Calculated properties

Crystal & Symmetry & Theory & Computed E_g [eV] \\
\hline
orthorhombic YBiTeO6 & #19 & DFT (r2SCAN) & 3.5 \\